| Compound | Case | Theory | Remark | Result |
|---|---|---|---|---|
| an adlayer of NH on Sc/Si-terminated ScSi(010) (axes c < a < b) | 1.16 nm² cell | rev-vdW-DF2 | not checked against measurements | E_f per adsorbate at 0.9 nm⁻² (average, referenced to NH3(g) and H2(g)) -0.46 eV; E_f per adsorbate at 3.4 nm⁻² (average, referenced to NH3(g) and H2(g)) -0.66 eV; E_f per adsorbate at 11.2 nm⁻² (average, referenced to NH3(g) and H2(g)) -0.61 eV |
| an adlayer of atomic C on Ru/Si-terminated CsCl-type RuSi(110) | 0.97 nm² cell | r2SCAN+rVV10//rev-vdW-DF2 | not checked against measurements; the surface itself rearranges; at best metastable in rev-vdW-DF2 | E_f per adsorbate at 14.4 nm⁻² (average, referenced to CH4(g) and H2(g)) 2.96 eV |
| an adlayer of SiH on Si-terminated TaSi2(10-12) | 1.53 nm² cell | rev-vdW-DF2 | not checked against measurements | E_f per adsorbate at 0.7 nm⁻² (average, referenced to SiH4(g) and H2(g)) -0.72 eV; E_f per adsorbate at 2.0 nm⁻² (average, referenced to SiH4(g) and H2(g)) -0.80 eV; E_f per adsorbate at 3.9 nm⁻² (average, referenced to SiH4(g) and H2(g)) -0.78 eV; E_f per adsorbate at 5.9 nm⁻² (average, referenced to SiH4(g) and H2(g)) -0.66 eV; E_f per adsorbate at 9.8 nm⁻² (average, referenced to SiH4(g) and H2(g)) -0.44 eV |
| CH3CH(CH3)O adlayer/C49-TiSi2(021) (Si-terminated, a < c < b) | 1.36 nm² cell | optB88-vdW//rev-vdW-DF2 | not checked against measurements | Ē_f per adsorbate (θ = 5.2 nm⁻², zero of energy: CH4(g), H2O(g), H2(g)) 0.91 eV; Ē_f per adsorbate (θ = 5.9 nm⁻², zero of energy: CH4(g), H2O(g), H2(g)) 1.13 eV |
| an adlayer of RhCp on Rh(111) | 1.57 nm² cell | optB88-vdW//rev-vdW-DF2 | not checked against measurements | average formation energy per adsorbate at a coverage of 5.7 nm⁻², relative to bulk Rh and gas-phase CH4 and H2 5.93 eV |
| Al-terminated (110) facet of γ-phase TiAl with adsorbed C atoms | 1.37 nm² cell | r2SCAN+rVV10//rev-vdW-DF2 | not checked against measurements; the surface itself rearranges; at best metastable in rev-vdW-DF2; lies above a mixture of thinner and denser layers in rev-vdW-DF2; the slab's lower magnetic state isn't used | E_f per adsorbate at 8.8 nm⁻² (average, referenced to CH4(g) and H2(g)) 1.51 eV |
| surface-bound SiH on the Si-terminated (112) plane of tetragonal-phase MoSi2 | 1.24 nm² cell | rev-vdW-DF2 | not checked against measurements; lies above a mixture of thinner and denser layers in rev-vdW-DF2 | E_f per adsorbate at 2.4 nm⁻² (average, referenced to SiH4(g) and H2(g)) -0.23 eV |
| an adlayer of atomic Al on Ir(111) | 1.03 nm² cell | r2SCAN+rVV10//rev-vdW-DF2 | not checked against measurements | ΔEf per adsorbate at 1.0 nm^-2 vs. Al(s), mean -1.29 eV; ΔEf per adsorbate at 3.9 nm^-2 vs. Al(s), mean -1.36 eV; ΔEf per adsorbate at 5.8 nm^-2 vs. Al(s), mean -1.41 eV; ΔEf per adsorbate at 7.8 nm^-2 vs. Al(s), mean -1.39 eV; ΔEf per adsorbate at 9.7 nm^-2 vs. Al(s), mean -1.36 eV; ΔEf per adsorbate at 11.6 nm^-2 vs. Al(s), mean -1.33 eV |
| adsorbed CH3C layer on N-terminated ε-phase TaN(10-11) | 1.12 nm² cell | rev-vdW-DF2 | not checked against measurements | E_f per adsorbate at 0.9 nm⁻² (average, referenced to CH4(g) and H2(g)) 0.82 eV; E_f per adsorbate at 3.6 nm⁻² (average, referenced to CH4(g) and H2(g)) 0.85 eV; E_f per adsorbate at 5.4 nm⁻² (average, referenced to CH4(g) and H2(g)) 1.50 eV; E_f per adsorbate at 6.3 nm⁻² (average, referenced to CH4(g) and H2(g)) 1.72 eV; E_f per adsorbate at 7.1 nm⁻² (average, referenced to CH4(g) and H2(g)) 1.89 eV |
| surface-bound NH2 on the mixed N/Ti-terminated (100) plane of TiN | 1.07 nm² cell | r2SCAN+rVV10//rev-vdW-DF2 | not checked against measurements; the surface itself rearranges; at best metastable in rev-vdW-DF2; a forced packing, past saturation | E_f per adsorbate at 13.0 nm⁻² (average, referenced to NH3(g) and H2(g)) 0.02 eV |
| adlayer of Cp on Ni/Si-terminated NiSi(010) (axes b < a < c) | 1.16 nm² cell | rev-vdW-DF2 | not checked against measurements; a forced packing, past saturation | E_f per adsorbate at 4.3 nm⁻² (average, referenced to CH4(g) and H2(g)) 5.33 eV |
| an adlayer of atomic I on Al-terminated θ-CuAl2(001) | 1.46 nm² cell | r2SCAN+rVV10//rev-vdW-DF2 | not checked against measurements | adsorbate formation energy averaged over the layer, 6.2 nm⁻², with the chemical potential set by I2(g) -1.72 eV; adsorbate formation energy averaged over the layer, 6.8 nm⁻², with the chemical potential set by I2(g) -1.60 eV |
| CH3O adlayer on the Si-terminated ZrSi2(021) surface (c < a < b) | 0.92 nm² cell | RPBE//rev-vdW-DF2 | not checked against measurements; the surface itself rearranges; at best metastable in rev-vdW-DF2; may be far too high, as forms that rebuild the surface were set aside | Ē_f per adsorbate (θ = 12.0 nm⁻², zero of energy: CH4(g), H2O(g), H2(g)) 1.45 eV; Ē_f per adsorbate (θ = 13.1 nm⁻², zero of energy: CH4(g), H2O(g), H2(g)) 1.71 eV |
| an adlayer of CH3O on Ni(111) | 0.85 nm² cell | RPBE//rev-vdW-DF2 | not checked against measurements | Ē_f per adsorbate (θ = 1.2 nm⁻², zero of energy: CH4(g), H2O(g), H2(g)) 1.36 eV; Ē_f per adsorbate (θ = 2.4 nm⁻², zero of energy: CH4(g), H2O(g), H2(g)) 1.41 eV; Ē_f per adsorbate (θ = 4.7 nm⁻², zero of energy: CH4(g), H2O(g), H2(g)) 1.46 eV; Ē_f per adsorbate (θ = 5.9 nm⁻², zero of energy: CH4(g), H2O(g), H2(g)) 1.61 eV; Ē_f per adsorbate (θ = 7.1 nm⁻², zero of energy: CH4(g), H2O(g), H2(g)) 1.74 eV; Ē_f per adsorbate (θ = 8.3 nm⁻², zero of energy: CH4(g), H2O(g), H2(g)) 1.84 eV |
| an adlayer of acac on Co/Si-terminated CoSi2(110) | 1.62 nm² cell, acac: acetylacetonate | r2SCAN+rVV10//rev-vdW-DF2 | not checked against measurements; the surface itself rearranges | Ē_f per adsorbate (θ = 4.9 nm⁻², zero of energy: CH4(g), H2O(g), H2(g)) 5.66 eV |
| CN/Ru(10-15) | 1.35 nm² cell | rev-vdW-DF2 | - | Ē_f per adsorbate (θ = 0.7 nm⁻², zero of energy: CH4(g), NH3(g), H2(g)) 0.75 eV; Ē_f per adsorbate (θ = 3.0 nm⁻², zero of energy: CH4(g), NH3(g), H2(g)) 0.93 eV; Ē_f per adsorbate (θ = 5.9 nm⁻², zero of energy: CH4(g), NH3(g), H2(g)) 1.29 eV; Ē_f per adsorbate (θ = 7.4 nm⁻², zero of energy: CH4(g), NH3(g), H2(g)) 1.49 eV; Ē_f per adsorbate (θ = 8.9 nm⁻², zero of energy: CH4(g), NH3(g), H2(g)) 1.71 eV |
| CH3CH(CH3)O* adlayer on TiSi(210) (Si termination, b < c < a) | 0.97 nm² cell | rev-vdW-DF2 | not checked against measurements | Ē_f per adsorbate (θ = 1.0 nm⁻², zero of energy: CH4(g), H2O(g), H2(g)) 0.70 eV; Ē_f per adsorbate (θ = 2.1 nm⁻², zero of energy: CH4(g), H2O(g), H2(g)) 0.63 eV; Ē_f per adsorbate (θ = 3.1 nm⁻², zero of energy: CH4(g), H2O(g), H2(g)) 0.66 eV; Ē_f per adsorbate (θ = 4.1 nm⁻², zero of energy: CH4(g), H2O(g), H2(g)) 0.67 eV; Ē_f per adsorbate (θ = 5.1 nm⁻², zero of energy: CH4(g), H2O(g), H2(g)) 0.99 eV |
| an adlayer of Cp on Si-terminated NiSi2(111) | 1.54 nm² cell | rev-vdW-DF2 | not checked against measurements; at best metastable in rev-vdW-DF2; a forced packing, past saturation | E_f per adsorbate at 6.5 nm⁻² (average, referenced to CH4(g) and H2(g)) 6.57 eV |
| NH/Co(0001) | 0.85 nm² cell | optB88-vdW//rev-vdW-DF2 | not checked against measurements | E_f per adsorbate at 1.2 nm⁻² (average, referenced to NH3(g) and H2(g)) -0.36 eV; E_f per adsorbate at 4.7 nm⁻² (average, referenced to NH3(g) and H2(g)) -0.35 eV; E_f per adsorbate at 7.1 nm⁻² (average, referenced to NH3(g) and H2(g)) -0.28 eV; E_f per adsorbate at 9.4 nm⁻² (average, referenced to NH3(g) and H2(g)) -0.23 eV; E_f per adsorbate at 11.8 nm⁻² (average, referenced to NH3(g) and H2(g)) 0.01 eV; E_f per adsorbate at 14.1 nm⁻² (average, referenced to NH3(g) and H2(g)) 0.18 eV |
| BH/W(110) | 1.14 nm² cell | optB88-vdW//rev-vdW-DF2 | lies above a mixture of thinner and denser layers in rev-vdW-DF2 | E_f per adsorbate at 2.6 nm⁻² (average, referenced to BH3(g) and H2(g)) -1.90 eV; E_f per adsorbate at 10.5 nm⁻² (average, referenced to BH3(g) and H2(g)) -1.85 eV |
| atomic O adlayer on Mo/N-terminated β-Mo2N(001) | 1.08 nm² cell | rev-vdW-DF2 | not checked against measurements | adsorbate formation energy averaged over the layer, 0.9 nm⁻², with the chemical potential set by O2(g) -3.32 eV; adsorbate formation energy averaged over the layer, 3.7 nm⁻², with the chemical potential set by O2(g) -3.19 eV; adsorbate formation energy averaged over the layer, 5.6 nm⁻², with the chemical potential set by O2(g) -3.19 eV; adsorbate formation energy averaged over the layer, 7.4 nm⁻², with the chemical potential set by O2(g) -3.07 eV; adsorbate formation energy averaged over the layer, 9.3 nm⁻², with the chemical potential set by O2(g) -3.02 eV; adsorbate formation energy averaged over the layer, 11.1 nm⁻², with the chemical potential set by O2(g) -2.93 eV |
| adlayer of EtCp on Co/Si-terminated CoSi(100) | 1.56 nm² cell | RPBE//rev-vdW-DF2 | not checked against measurements; lies above a mixture of thinner and denser layers in rev-vdW-DF2 | E_f per adsorbate at 3.2 nm⁻² (average, referenced to CH4(g) and H2(g)) 8.59 eV |
| O adlayer on the Al-terminated Al3Ta(110) surface | 1.4 nm² cell | rev-vdW-DF2 | not checked against measurements; the surface itself rearranges; at best metastable in rev-vdW-DF2; lies above a mixture of thinner and denser layers in rev-vdW-DF2; may be far too high, as forms that rebuild the surface were set aside | adsorbate formation energy averaged over the layer, 18.6 nm⁻², with the chemical potential set by O2(g) -4.18 eV; adsorbate formation energy averaged over the layer, 19.4 nm⁻², with the chemical potential set by O2(g) -4.18 eV |
| an adlayer of atomic N on Al-terminated NiAl(100) | 1.0 nm² cell | r2SCAN+rVV10//rev-vdW-DF2 | not checked against measurements; lies above a mixture of thinner and denser layers in rev-vdW-DF2 | adsorbate formation energy averaged over the layer, 6.0 nm⁻², with the chemical potential set by N2(g) -1.63 eV; adsorbate formation energy averaged over the layer, 8.0 nm⁻², with the chemical potential set by N2(g) -1.65 eV; adsorbate formation energy averaged over the layer, 10.0 nm⁻², with the chemical potential set by N2(g) -1.59 eV |